Computed values

SiCl₂OCH(CH₃)₂ on the Si/Ti-terminated (0001) surface of Ti₅Si₃ | r²SCAN+rVV10//rev-vdW-DF2 (remark: the same calculation in rev-vdW-DF2 missed its lab check; run without spin, with rev-vdW-DF2's change with spin added; the program warned about an electronic state) | formation energy with gas-phase CH₄, H₂O, SiH₄, HCl and H₂ molecules as reference: -3.29 eV
boron carbide [No. 8], Crᵢ | HSE06 hybrid DFT | minimum Cr–C interatomic distance in charge state +3: 2.02 Å | minimum Cr–C interatomic distance in charge state +2: 2.03 Å | minimum Cr–B interatomic distance in charge state +1: 2.05 Å | minimum Cr–B interatomic distance in charge state 0: 1.86 Å | minimum Cr–B interatomic distance in charge state -1: 1.89 Å | minimum Cr–B interatomic distance in charge state -2: 1.90 Å
adsorbed layer of Al(CH₃) on Al-terminated Al₃Ta(110), 1.4 nm² of surface per periodic cell | optB88-vdW//rev-vdW-DF2 (remark: not checked against measurements; lies above a mixture of thinner and denser layers in rev-vdW-DF2) | E_form per adsorbate (mean, 2.9 nm⁻², reference states Al(s), CH₄(g), H₂(g)): 0.26 eV | E_form per adsorbate (mean, 4.3 nm⁻², reference states Al(s), CH₄(g), H₂(g)): 0.14 eV
gas-phase reaction Si(OCH3)3(CH2CH2CH3) + HOSiH2OSiH2OH → Si(OCH3)2(CH2CH2CH3)(OSiH2OSiH2OH) + CH3OH, path: proton relay through the neighboring OH; second reactant: a molecular model of a pair of neighbouring silanols; surface modeled: silica | transition-state theory with Eckart tunneling on ωB97M-V//ωB97X-D3(BJ) (remark: not checked against measurements; the direct proton transfer may be lower) | log10 of the high-pressure-limit rate constant (cm³ molecule⁻¹ s⁻¹) at 100 °C: -29.3 | log10 of the high-pressure-limit rate constant (cm³ molecule⁻¹ s⁻¹) at 200 °C: -27.2 | log10 of the high-pressure-limit rate constant (cm³ molecule⁻¹ s⁻¹) at 300 °C: -25.7 | log10 of the high-pressure-limit rate constant (cm³ molecule⁻¹ s⁻¹) at 400 °C: -24.6
molybdenum mononitride [No. 62], Cu diffusion by exchange with a vacancy, Mo-site substitution plus Mo vacancy, b < c < a cell convention | HSE06 on r²SCAN geometries (remark: not checked against measurements; the perfect host can distort, which makes this less sure; a structure wasn't relaxed in its final electronic state; a hybrid on so coarse a k-mesh is unreliable in a metal; activation energies built on it missed their lab check) | migration energy along [010]: 2.52 eV | highest transition-state energy among the impurity hops, referenced to the ground-state impurity–vacancy complex: 2.52 eV
the reaction CH* → C* + H* on Ru(0001) | rev-vdW-DF2 (remark: this method missed its lab check) | activation barrier relative to the adsorbed reactant: 0.84 eV
Pd₂Al₃ [No. 164], carbon displaced off-center from the aluminum lattice site, Al site with multiplicity 1 and Wyckoff letter a | RPBE (remark: not checked against measurements) | ΔE_f relative to the most stable C site (Pd-rich limit set by E_f = 0 for a native defect): 2.03 eV | ΔE_f relative to the most stable C site (Al-rich limit set by E_f = 0 for a native defect): 3.45 eV | relative formation energy of C (most stable site = 0) at chemical potentials midway between the two limits: 2.72 eV
bare Mo(110), reaction Mo(CO)6 → Mo(CO)5* + CO* at a full inhibitor layer of butylphosphonic acid (bound by BuPO3H2 → PC4H10O3* + ½ H2; 5.9 per nm²), less one molecule per cell,, 1.54 nm² cell | rev-vdW-DF2//r²SCAN+rVV10 (remark: not checked against measurements; from a constrained structure, not a true saddle; the reference layer relaxed to a lower form) | transition-state energy relative to the separated reactants: 7.06 eV | activation energy E_a referenced to the adsorbed state: 7.41 eV | E_TS(inhibited) − E_TS(uninhibited), each at its best site: 11.68 eV
clean (110) facet of W, reaction [CH2O]* + HfCp2Me2 → Me* + [CH2O]Hf(C5H5)2Me* (HfCp2Me2 = bis(cyclopentadienyl)dimethylhafnium) at a full inhibitor layer of trimethoxy(propyl)silane (bound by Si(nPr)(OMe)3 → SiC5H13O2* + CH2O* + ½ H2; 2.0 per nm²), supercell area 1.48 nm², p_gas = 10 Pa | transition-state theory on r²SCAN+rVV10 (remark: not checked against measurements; an unconfirmed saddle; the product can fall back, so it assumes a further step that takes 1 s; with estimated vibrations) | log10 of net reaction events per site per second at 150 °C, disregarding competing reactions: -17.6 | log10 of net reaction events per site per second at 250 °C, disregarding competing reactions: -17.4 | log10 of net reaction events per site per second at 350 °C, disregarding competing reactions: -17.2
Si(001)-2×1:H (otherwise fully H-covered) at +1.5% in-plane strain, reaction Cl* + H* → HCl(g) (recombinative desorption) at neighbouring atoms of two dimers in one row (Si-Cl and Si-H), cell cross-section 2.44 nm² parallel to the surface | HSE06-D3(BJ)//r²SCAN+rVV10 (remark: r2SCAN+rVV10 missed its lab check on barriers; a lower path may exist) | energy barrier: 2.95 eV | backward barrier from the adsorbed products: 0.09 eV | effective energy barrier including the desorption step (largest climb from any state to any later state): 3.12 eV
M-phase (P21/c) Hf₀.₅Zr₀.₅O₂ (1̄01) film with 8 layers of metal ions and vacuum on both sides, alternating Hf and Zr planes, 3 O per surface per 35 Å² cell replaced by 2 F each | r²SCAN+rVV10 (remark: not checked against measurements) | mean cation–fluorine bond length for 1-fold coordinated surface fluorine: 1.89 Å | mean net atomic charge from Bader analysis for surface fluorine bound to 1 cation: -0.67 e | mean bond distance from surface F to its 2 nearest-neighbor cations: 2.13 Å | ⟨q_Bader⟩ of surface F_2c: -0.75 e | mean bond distance from surface O to its 3 nearest-neighbor cations: 2.07 Å | ⟨q_Bader⟩ of surface O_3c: -1.28 e
amorphous SiO2 with 4.1 Si-CH3 per nm², C atom (in C2H4O; bonded to 3 H and C) of reacted MeCHO (turned into C3H7O (with CH3 from the slab, on Si)), coverage 0.69 per nm² | HSE06 ΔSCF on r²SCAN+rVV10 geometries (remark: its lab check passed, but had no case like this; one small patch, and a learned potential made the glass; other products may be lower) | carbon 1s ionisation energy referred to the adsorbate-free surface's vacuum level after calibration against a single measured line: 289.61 eV
gaseous ZrCpBr3, name: tribromo(cyclopentadienyl)zirconium | ωB97M-V//ωB97X-D3(BJ) (remark: not checked against measurements) | vertical ionization energy: 9.60 eV | first adiabatic ionization energy: 9.23 eV | EA_v: 0.96 eV | adiabatic electron affinity EA_ad: 1.44 eV | anion vertical electron detachment energy (VEDE): 1.71 eV
a-InGaZnO₄ (cooling rate 270 K/ps), O atom (bonded to 1 In, 1 Ga and 1 Zn at 1.91 to 2.05 Å), no defects, quench #8 | r2SCAN meta-GGA (remark: such values missed their lab check; a learned potential made the glass) | oxygen-17 quadrupolar coupling C_Q: 4.96 MHz | quadrupolar asymmetry parameter η_Q: 0.89
Si segregated to the coincidence interface between Mo(110) and body-centered cubic Ta(110), one solute per 0.63 nm² of interface, lattice-matched at 9:8 surface cells with a 19.5° twist, mismatch strain of 1.1% and 1.1% taken up by Ta | r2SCAN meta-GGA (remark: this method missed its lab check; an idealized interface, with no sites tried inside the Ta; an atom of the conductor has entered the other material) | Rice-Wang ΔW_sep per solute, solute retained on the cleaved Mo surface (< 0 embrittling): -0.57 eV | ΔW_sep (solute on the Mo fracture surface): -0.14 J m-2
gas-phase dissociation GeCl4(PMe3) → GeCl4 + PMe3 | ωB97M-V//ωB97X-D3(BJ) (remark: not checked against measurements) | dissociation energy at 0 K: 0.35 eV
thermal NiAl ALD on NiAl(110) (Al/Ni termination) with the pulse sequence Ni(Me-amd)2 → Al(CH₃)₂Cl → H₂, doses: 10 Pa for 2 s then 100 Pa for 10 s then 100 Pa for 10 s, with 5 s purges, Me-amd: N,N'-dimethylacetamidinate | a mean-field microkinetic model on r²SCAN+rVV10//rev-vdW-DF2 (worse than guessing on published processes) (remark: this model missed its lab check; growth from the precursor alone may be false; the precursor already loosens a ligand as it lands; the model has no sink for the precursor's carbon, so any that stays limits growth; unlimited, CVD-like growth from an endless supply of gas, off the film's composition, with solid C favoured; the amount may depend on the film's assumed reach; the co-reactant alone keeps depositing its own metal) | net growth per cycle (GPC) of Al at 400 °C: 32 atoms/nm² | net growth per cycle (GPC) of Ni at 400 °C: 11 atoms/nm²
a-InGaZnO (In:Ga:Zn = 2:1:1), In atom (bonded to 5 O at 2.11 to 2.27 Å), no defects, quench #5 | LAK on r²SCAN geometries (remark: such values missed their lab check, which had only other elements; a learned potential made the glass) | C_Q(¹¹⁵In): 234 MHz
reaction Ti(N(CH3)2)* → Ti(CH3NCH2)* + H* on Al-terminated γ-TiAl(110) | harmonic transition-state theory on rev-vdW-DF2 (remark: this method missed its lab check on barriers; the barrier may be too low, as DFT didn't follow the whole path) | log10 of the forward rate coefficient in s⁻¹ at 200 °C: 8.2 | log10 of the forward rate coefficient in s⁻¹ at 300 °C: 9.0 | log10 of the forward rate coefficient in s⁻¹ at 400 °C: 9.5 | log10 of the reverse rate constant in s⁻¹ at 300 °C, per site at unit coverages: 5.1
gaseous Hf(O)H, name: hydridooxohafnium | ωB97X-D3(BJ) | ZPE: 0.197 eV
H₃O⁺-assisted Si–N scission of Si(OSiH₃)₃-NHSiH₃ (SiON cluster model) by HF in water, 3 additional explicit water molecules, 1 M preassociated etchant, associative pathway | ωB97M-V/SMD//B3LYP-D4 (remark: this method missed its lab check; ωB97M-V's Si-N barriers are far below those from measured etch rates) | largest free energy barrier at 25 °C measured from the reactants or any preceding minimum: 34.5 kJ mol⁻¹ | decadic logarithm of the Eyring–Polanyi rate per bond in s⁻¹ at 25 °C with the pre-formed etchant complex at 1 mol dm⁻³: 6.8
gas-phase reaction MoHCp(CO)3 → MoCp(CO)3 + H | r²SCAN-D4//PBE0-D3(BJ) (remark: not checked against measurements) | reaction enthalpy Δ_rH at T = 298 K: 275.7 kJ mol⁻¹
β-Si3N4(0001) with 6.0 F and 6.0 NH per nm², surface N atom (bonded to H and 2 Si; 1.3 Å below the surface's top heavy atom; one of 9 alike) | PBEsol ΔSCF on r²SCAN+rVV10 geometries (remark: its lab check passed, but had no case like this) | vacuum-referenced N 1s core-level binding energy calibrated against one experimental peak: 403.31 eV | N 1s CLS relative to the substrate component: 0.51 eV
unsupported w-ZnO(0001) film (P6_3mc, 3 cation layers), OH⁻/H⁺ adsorbed on the positive/negative polar surface, 2 of each per 2×2 supercell of area 36 Å² | r²SCAN+rVV10 (remark: not checked against measurements) | effective co-ordination number of cation layer 1, counting inwards from the face with positive bound polarisation charge: 4.3 | effective co-ordination number of cation layer 2, counting inwards from the face with positive bound polarisation charge: 4.0 | effective co-ordination number of cation layer 3, counting inwards from the face with positive bound polarisation charge: 3.8
hexagonal lanthanum oxide, Siᵢ, at the global minimum of its migration energy profile | HSE06 hybrid DFT (remark: a rival form or path lies close; not checked against measurements) | P_min (q = 0), lowest principal value of the elastic dipole tensor P_ij (P > 0 for expansion): 16.5 eV | intermediate eigenvalue of the elastic dipole tensor in charge state 0 (positive for lattice expansion): 21.1 eV | largest eigenvalue of the defect force-dipole tensor at charge 0 (positive when the defect expands the lattice): 28.6 eV
rhombohedral Sb2Te3 [R-3m], interstitial O | HSE06 hybrid DFT (remark: an unsure finite-size correction; a lower state may be missing; spin-orbit coupling matters here, and is left out; this method missed its lab check) | trap level E_t − E_v (0/2−): 0.06 eV | trap depth E_c − E_t (0/2−): 0.37 eV
amorphous In-Zn-O with In:Zn = 1:2, O atom (bonded to 1 In and 3 Zn; 3.20 Å from the defect) at an O vacancy holding one H (charge -1; as H on metal; the missing O was bonded to 1 In and 2 Zn; nearest metals Zn at 1.8 Å, Zn at 2.0 Å, In at 2.2 Å, In at 3.2 Å and Zn at 3.3 Å) | LAK on r²SCAN geometries (remark: such values missed their lab check; a learned potential made the glass; it may ionize in a larger cell; metals trap two of the electrons, and in HSE06 such forms are almost never as stable as charge +1) | oxygen-17 quadrupolar coupling C_Q: -1.39 MHz
Ba [Cmcm], r2SCAN structure, axes a < c < b | LAK (remark: the structure isn't fully relaxed; the lattice has imaginary phonons at 295 K in one or more functionals) | v_F (Fermi-surface average): 3.11 ×10⁵ m/s
amorphous Ga-Zn-O with Ga:Zn = 2:1, O atom (bonded to 2 Ga and 1 Zn; 3.62 Å from the defect) at interstitial H (charge -1; as H on metal; nearest metals Ga at 1.6 Å, Ga at 1.9 Å, Ga at 2.6 Å, Zn at 2.7 Å and Zn at 3.2 Å) | HSE06 on r²SCAN geometries (remark: such values missed their lab check; a learned potential made the glass; usually not the lowest form at this charge) | oxygen-17 quadrupolar coupling C_Q: 6.12 MHz
cyclic CH₂CH₂CHCHCH adsorbed on the Si-terminated TiSi(210) surface (lattice parameters b < c < a) | rev-vdW-DF2 | Bader charge on the adsorbate (net): -0.60 e | work function change upon adsorption at one adsorbate per 0.97 nm²: -0.65 eV | maximum harmonic vibrational wavenumber of the adsorbate: 3111 cm^-1
gas-phase dissociative ionization e⁻ + ZrCpH3 → ZrCpH2 + H⁺ + 2 e⁻ | B2GP-PLYP-D3(BJ)//ωB97X-D3(BJ) (remark: not checked against measurements) | thermochemical threshold E_th(0 K): 16.62 eV
reaction Al(iPr-amd)(CH3)2* → Al(CH3)2* + iPr-amd* on Al-terminated θ-CuAl2(001), iPr-amd: N,N'-diisopropylacetamidinate | r²SCAN+rVV10//rev-vdW-DF2 (remark: the same calculation in rev-vdW-DF2 missed its lab check) | activation barrier relative to the adsorbed reactant: 0.50 eV | transition-state energy relative to the gas-phase reactant: -0.64 eV